DFT results

| formula | symmetry | case | functional | result |
|---|---|---|---|---|
| Ag2MgSiSe4 | Pc | - | r2SCAN meta-GGA | magnetic moment 0.00 Bohr magnetons per atom |
| Sc3AgN | Imma | elements: metals | r2SCAN meta-GGA | energy cost of the most favourable interchange of two atoms of different species 3.95 eV |
| WPd3 | I4/mmm | (112)-oriented surface | r2SCAN meta-GGA | WF 5.05 eV |
| AgMgGaSe3 | Cm | - | r2SCAN meta-GGA | clamped-ion permittivity ε_∞ computed with the r2SCAN functional 6.31 |
| Ca5Ge3O11 | P-1 | - | r2SCAN meta-GGA | ε_inf 3.16; lowest zone-center optical phonon frequency 31 cm^-1; highest zone-centre vibrational frequency including the LO shift 848 cm^-1 |
| V64NiAl31C32 | P-6m2 | - | r2SCAN meta-GGA | magnetic moment 0.00 Bohr magnetons per atom |
| Ni7Ge4 | Imm2 | (031)-oriented surface, nonmagnetic calculation | r2SCAN meta-GGA | surface energy 1.53 J m⁻² |
| SrTi2O5 | Cmcm | - | DD-r2SCANH with spin-orbit coupling | computed energy band gap 4.44 eV |
| Tm2(CN2)3 | R-3c | - | r2SCAN+rVV10 | ΔH_f -0.98 eV/atom |
| HgAl2Te4 | I-4 | (101) surface | r2SCAN+rVV10 | surface energy 0.46 J m⁻² |
| Ca7Sc16SnSe32 | C2/m | - | HSEsol | magnetic moment 0.00 Bohr magnetons per atom |
| double perovskite barium nickel tungstate | - | - | r2SCAN meta-GGA | bulk modulus B 145 GPa |